First-principles data

- 4H-SiC, Rh interstitial (Rh_{i}), 4H polytype, charge +2, spin 1/2, about Cs symmetry, nucleus: Rh with 6 C at 2.16 to 2.32 Å and 5 Si at 2.16 to 2.63 Å, part of the defect and with the most spin: HSE06 (remark: transition-metal guests' couplings missed their lab check; the orbital term is left out, and may be large) smallest-magnitude principal value of the ¹⁰³Rh hyperfine tensor 3.70 MHz, rhodium-103 principal hyperfine constant of middle magnitude 59.0 MHz, principal component of the ¹⁰³Rh A tensor largest in absolute value 59.5 MHz, core-polarisation contribution to the isotropic ¹⁰³Rh hyperfine constant 11.9 MHz